First-principles data

formula & space group & system & functional & remark & result \\
\hline
diamond (C) & - & Mn on C's site, net spin 1 μB at charge 0 and 0 μB at charge -1 & r2SCAN meta-GGA & such values missed their lab check & energy released on relaxing charge state 0 from the equilibrium geometry of charge state -1 to its own 0.04 eV; S (q = 0, from the q = -1 geometry) 0.36; effective vibrational energy ħΩ of the charge 0 state along the 0/-1 configuration coordinate 98 meV; energy released on relaxing charge state -1 from the equilibrium geometry of charge state 0 to its own 0.04 eV; S (q = -1, from the q = 0 geometry) 0.36; effective vibrational energy ħΩ of the charge -1 state along the 0/-1 configuration coordinate 100 meV \\
corundum (Al$_2$O$_3$) & - & H-Zn pair ($\mathrm{H_{i}}$–$\mathrm{Zn_{Al}}$), net spin moment: 0 μB for charge 0, 1 μB for charge -1, metastable defect configuration for charge 0 & HISS & one charge is never the lowest (negative U); from an extrapolated curve; such values missed their lab check & energy released on relaxing charge state -1 from the equilibrium geometry of charge state 0 to its own 4.19 eV \\
monoclinic ZrO$_2$ & P2$_1$/c & Zr self-interstitial ($\mathrm{Zr_{i}}$), μ$_{tot}$(q = +3) = 1 μB, μ$_{tot}$(q = +2) = 0 μB & HISS & such values missed their lab check & energy released on relaxing charge state +3 from the equilibrium geometry of charge state +2 to its own 0.87 eV; S (q = +3, from the q = +2 geometry) 21; effective vibrational energy ħΩ of the charge +3 state along the +3/+2 configuration coordinate 34 meV; energy released on relaxing charge state +2 from the equilibrium geometry of charge state +3 to its own 0.75 eV; S (q = +2, from the q = +3 geometry) 19; effective vibrational energy ħΩ of the charge +2 state along the +3/+2 configuration coordinate 31 meV \\
β-Si$_3$N$_4$ & - & O-Hf pair ($\mathrm{O_{i}}$–$\mathrm{Hf_{Si}}$), net spin moment: 1 μB for charge -1, 0 μB for charge -2, metastable defect configuration for charge -1 & r2SCAN meta-GGA & one charge is never the lowest (negative U); from an extrapolated curve; such values missed their lab check & energy released on relaxing charge state -1 from the equilibrium geometry of charge state -2 to its own 0.78 eV; S (q = -1, from the q = -2 geometry) 13 \\
MgO & - & Ge-for-Mg substitution ($\mathrm{Ge_{Mg}}$), μ$_{tot}$(q = +2) = 0 μB, μ$_{tot}$(q = +1) = 1 μB & DD-r²SCAN & one charge is never the lowest (negative U); from an extrapolated curve; such values missed their lab check & energy released on relaxing charge state +1 from the equilibrium geometry of charge state +2 to its own 2.18 eV; S (q = +1, from the q = +2 geometry) 36 \\
zinc-blende GaAs & F-43m & O on As's site next to a vacancy of Ga, net spin 2 μB at charge 0 and 1 μB at charge -1 & HSE06 hybrid DFT & from an extrapolated curve; such values missed their lab check & energy released on relaxing charge state 0 from the equilibrium geometry of charge state -1 to its own 0.17 eV; S (q = 0, from the q = -1 geometry) 15 \\
hexagonal La$_2$O$_3$ & P-3m1 & C-for-O substitution ($\mathrm{C_{O}}$), net spin moment: 1 μB for charge +3, 2 μB for charge +2, metastable defect configuration for charge +3 & HSE06 hybrid DFT & one charge is never the lowest (negative U); such values missed their lab check & energy released on relaxing charge state +3 from the equilibrium geometry of charge state +2 to its own 1.19 eV; S (q = +3, from the q = +2 geometry) 37; effective vibrational energy ħΩ of the charge +3 state along the +3/+2 configuration coordinate 28 meV; energy released on relaxing charge state +2 from the equilibrium geometry of charge state +3 to its own 1.17 eV; S (q = +2, from the q = +3 geometry) 39; effective vibrational energy ħΩ of the charge +2 state along the +3/+2 configuration coordinate 26 meV \\
GaN & - & Cd-Cd pair ($\mathrm{Cd_{Ga}}$–$\mathrm{Cd_{Ga}}$), μ$_{tot}$(q = 0) = 2 μB, μ$_{tot}$(q = -1) = 1 μB & r2SCAN meta-GGA & such values missed their lab check & energy released on relaxing charge state 0 from the equilibrium geometry of charge state -1 to its own 0.17 eV; S (q = 0, from the q = -1 geometry) 2.4; effective vibrational energy ħΩ of the charge 0 state along the 0/-1 configuration coordinate 29 meV; energy released on relaxing charge state -1 from the equilibrium geometry of charge state 0 to its own 0.17 eV; S (q = -1, from the q = 0 geometry) 2.5; effective vibrational energy ħΩ of the charge -1 state along the 0/-1 configuration coordinate 31 meV \\
zinc-blende ZnSe & F-43m & vacancy of Zn, net spin 1 μB at charge +1 and 0 μB at charge 0 & r2SCAN meta-GGA & the same atoms are lower as another defect; the spin is unsure; one charge would lose its carrier to a band; depends on the cell's size; such values missed their lab check & energy released on relaxing charge state +1 from the equilibrium geometry of charge state 0 to its own 0.09 eV; S (q = +1, from the q = 0 geometry) 4.7; effective vibrational energy ħΩ of the charge +1 state along the +1/0 configuration coordinate 11 meV; energy released on relaxing charge state 0 from the equilibrium geometry of charge state +1 to its own 0.11 eV; S (q = 0, from the q = +1 geometry) 5.4; effective vibrational energy ħΩ of the charge 0 state along the +1/0 configuration coordinate 14 meV \\
HfZrO4 & Pc & vacancy of O next to a vacancy of O, on the O site with 2 Hf + 1 Zr neighbours at a mean 2.11 Å and the O site with 2 Hf + 2 Zr neighbours at a mean 2.19 Å, net spin 0 μB at charge -2 and 1 μB at charge -3 & r2SCAN meta-GGA & one charge is never the lowest (negative U); one charge would lose its carrier to a band; from an extrapolated curve; such values missed their lab check & energy released on relaxing charge state -3 from the equilibrium geometry of charge state -2 to its own 0.68 eV; S (q = -3, from the q = -2 geometry) 19 \\
monoclinic HfO2 & P21/c & W on Hf's site next to interstitial H, net spin 1 μB at charge +2 and 2 μB at charge +1, in a metastable form at charge +1 & r2SCAN meta-GGA & the spin is unsure; the pair isn't bound at some charges; such values missed their lab check & energy released on relaxing charge state +2 from the equilibrium geometry of charge state +1 to its own 0.90 eV; S (q = +2, from the q = +1 geometry) 17; effective vibrational energy ħΩ of the charge +2 state along the +2/+1 configuration coordinate 44 meV; energy released on relaxing charge state +1 from the equilibrium geometry of charge state +2 to its own 0.91 eV; S (q = +1, from the q = +2 geometry) 18; effective vibrational energy ħΩ of the charge +1 state along the +2/+1 configuration coordinate 43 meV \\
AlN & - & As-for-Al substitution ($\mathrm{As_{Al}}$), μ$_{tot}$(q = +1) = 1 μB, μ$_{tot}$(q = 0) = 0 μB & HISS & one charge is never the lowest (negative U); such values missed their lab check & energy released on relaxing charge state +1 from the equilibrium geometry of charge state 0 to its own 1.54 eV; energy released on relaxing charge state 0 from the equilibrium geometry of charge state +1 to its own 1.59 eV \\
Ge & - & Bi-As pair ($\mathrm{Bi_{Ge}}$–$\mathrm{As_{Ge}}$), μ$_{tot}$(q = +2) = 0 μB, μ$_{tot}$(q = +1) = 1 μB & HSE06 hybrid DFT & one charge is never the lowest (negative U); the pair isn't bound at some charges; from an extrapolated curve; such values missed their lab check & energy released on relaxing charge state +1 from the equilibrium geometry of charge state +2 to its own 0.08 eV; S (q = +1, from the q = +2 geometry) 9.0 \\
3C-SiC & F-43m & interstitial C, net spin 0 μB at charge +2 and 1 μB at charge +1 & DD-r²SCAN & a lower electronic state was found; such values missed their lab check & energy released on relaxing charge state +2 from the equilibrium geometry of charge state +1 to its own 0.55 eV; S (q = +2, from the q = +1 geometry) 8.6; effective vibrational energy ħΩ of the charge +2 state along the +2/+1 configuration coordinate 60 meV; energy released on relaxing charge state +1 from the equilibrium geometry of charge state +2 to its own 0.59 eV; S (q = +1, from the q = +2 geometry) 8.9; effective vibrational energy ħΩ of the charge +1 state along the +2/+1 configuration coordinate 62 meV \\
bixbyite In$_2$O$_3$ & - & F-vacancy pair ($\mathrm{F_{i}}$–$\mathrm{V_{In}}$), In site in a shell of 6 O, mean radius 2.19 Å, charge states 0 and -1 with net moments of 2 μB and 1 μB respectively & HISS & the same atoms are lower as another defect; one charge is never the lowest (negative U); from an extrapolated curve; such values missed their lab check & energy released on relaxing charge state -1 from the equilibrium geometry of charge state 0 to its own 1.88 eV; S (q = -1, from the q = 0 geometry) 51 \\
cubic Sc2O3 & Ia-3 & interstitial H, net spin 1 μB at charge 0 and 0 μB at charge -1 & DD-r²SCAN & one charge is never the lowest (negative U); such values missed their lab check & energy released on relaxing charge state 0 from the equilibrium geometry of charge state -1 to its own 1.57 eV; S (q = 0, from the q = -1 geometry) 33; effective vibrational energy ħΩ of the charge 0 state along the 0/-1 configuration coordinate 43 meV; energy released on relaxing charge state -1 from the equilibrium geometry of charge state 0 to its own 1.72 eV; S (q = -1, from the q = 0 geometry) 34; effective vibrational energy ħΩ of the charge -1 state along the 0/-1 configuration coordinate 46 meV \\